hydroxylated monoclinic HfO2(-111) surface (2.3 terminal OH/nm², 2.3 bridging OH/nm²), Cl atom (in Cl4Mo; bonded to Mo, and to Hf of the surface; Cl-Mo 2.50 Å, Cl-surface Hf 2.68 Å; one of 2 alike) of the adsorbed product of the step O-H* + MoCl5 → O-MoCl4* + HCl, surface coverage 0.76 nm⁻²
functional: PBEsol ΔSCF on r2SCAN+rVV10 geometries
remark: its lab check passed, but had no case like this; the product may have lower forms
Cl 2p3/2 BE (vs. E_vac of the adsorbate-free surface, one-point calibration to experiment): 203.72 eV

clean TiN(100), Cl atom (in ClH2Si; bonded to Si, and to Ti of the surface) of reacted SiH2Cl2 (split into ClH2Si (on Ti) and Cl (on Ti)), surface coverage 0.86 nm⁻²
functional: PBEsol ΔSCF on r2SCAN+rVV10 geometries
remark: its lab check passed, but had no case like this; other products may be lower
Cl 2p3/2 BE (vs. E_F, one-point calibration to experiment): 199.49 eV

Ru(0001), with a quarter layer of O in hcp hollows (2×2), Cl atom (bonded to 3 Ru of the surface; one of 2 alike) of reacted Si2Cl6 (split into Cl4Si2 (on O and Ru) and 2 × Cl (on Ru)), coverage 0.99 per nm²
functional: r2SCAN ΔSCF on r2SCAN+rVV10 geometries
remark: its lab check passed, but had no case like this; other products may be lower
Cl 2p3/2 BE (vs. E_F, one-point calibration to experiment): 198.53 eV

bare NiSi(010), in the setting Pnma, whose b is the shortest axis, Cl atom (bonded to Ta, and to Ni of the surface; Cl-Ta 2.44 Å, Cl-surface Ni 2.31 Å) of intact adsorbed TaCl5, coverage 0.89 per nm²
functional: RPBE ΔSCF on r2SCAN+rVV10 geometries
remark: its lab check passed, but had no case like this; the thin slab distorts; the surface is metastable, as it has a lower form; at best metastable, as a reacted form is lower
Cl 2p3/2 BE (vs. E_F, one-point calibration to experiment): 198.82 eV